[r2SCAN meta-GGA] yttrium carbodiimide (C2/m, monoclinic): αV/3 at 1000 K = 9.8 ×10⁻⁶ K⁻¹
[r²SCAN and r²SCAN+rVV10] Ag2SrTe2 (P-3m1, trigonal): εs = 12.5
[HSE06 with spin–orbit coupling] AgScMo2O8 (P-3m1), electrons: absolute Seebeck coefficient S(T = 300 K) at doping level N = 1e+18 cm⁻³ = -712 μV/K, absolute Seebeck coefficient S(T = 300 K) at doping level N = 1e+19 cm⁻³ = -514 μV/K, absolute Seebeck coefficient S(T = 300 K) at doping level N = 1e+20 cm⁻³ = -319 μV/K, absolute Seebeck coefficient S(T = 300 K) at doping level N = 1e+21 cm⁻³ = -143 μV/K
[r²SCAN+U] CrTaO4 (I41md), at 300 K: Λ_median of heat-carrying phonons = 83 nm, v_median of heat-carrying phonons = 3.2 km/s, median phonon lifetime (heat-carrying modes) = 22 ps